| Crystal | Case | Theory | Result |
|---|---|---|---|
| gaseous BiCl3 | name: bismuth trichloride | ωB97X-D3(BJ) | distance from central Bi to ligand Cl 2.405 angstrom; Cl–Bi–Cl angle 97 ° |
| gaseous BiCl2(OiPr) | - | PBE0-D3(BJ) | d(Bi-Cl), centre to ligand 2.440 angstrom; d(Bi-O), centre to ligand 2.021 angstrom; IAO partial charge of the central Bi atom 1.26 e; Bader charge of the central Bi atom 1.66 e |